Crystal; Space group; Case; Functional; Remark; Result
B1 MgO; -; lanthanum-for-magnesium substitution, in the q = +1 charge state; HSE06; -; isotropic on-site force constant of La 23.5 eV/Å²
zinc blende GaAs; F-43m, no. 216; lanthanum-for-gallium substitution, neutral charge state, relaxed off-site La configuration; HSE06; "from a small supercell, whose images affect the defect strongly; rough, as an atom is too loosely held to be harmonic"; "on-site spring constant k_min of lanthanum in the most compliant direction 2.5 eV/Å²; on-site IFC of La (intermediate axis) 13.2 eV/Å²; on-site force constant of La along the stiffest direction 13.2 eV/Å²"